Computed values

Compound	Symmetry	Case	Method	Remark	Result
CdHg₃Zn₄Te₈	Pmm2, #25	-	r2SCAN0	-	theoretical largest spacing between adjacent energy levels near the Fermi level 1.875 eV; theoretical occupied-unoccupied gap 1.875 eV
TiVMo₂Pd₂	Imma, #74	-	r2SCAN meta-GGA	-	mean atomic volume 15.0 Å3/atom
C11b Cr₂Al	-	silicon substituting for chromium, 1 of 18 replaced	r2SCAN meta-GGA	-	cell length a 2.928 Å; c 8.648 Å; doped-site bond distance d_avg, averaged over the 4 nearest neighbours 2.449 Å; ΔV/V (per-atom volumes) 0.094 %
Ruddlesden-Popper Sr₃Fe₂O₆ (101) surface	-	slab thickness = 7.5 Å	r2SCAN+rVV10	not the ground state	total magnetic moment per atom 0.91 μ_B/atom
Tm₂Ni₂Al	Immm, #71	-	SevenNet-l3i5 (machine-learned potential)	-	mean atomic volume 18.2 Å3/atom
Mg₂Al₂S₂Se₃	-	neutral selenium monovacancy (6-fold site) in a sheet, calculated in a cell of 36 atoms	r2SCAN meta-GGA	-	electron affinity 2.95 eV
TiPdSi	Pnma, #62	-	r2SCAN meta-GGA	-	mean atomic volume 14.7 Å3/atom
AgBSe2	-	neutral Ag-on-Se antisite (3-fold site) in a sheet, 32-atom cell	HSE06 hybrid DFT	-	theoretical largest spacing between adjacent energy levels near the Fermi level 1.110 eV; theoretical occupied-unoccupied gap 0.864 eV; total spin magnetic moment of the cell 1 μB; maximum local spin moment 0.138 μB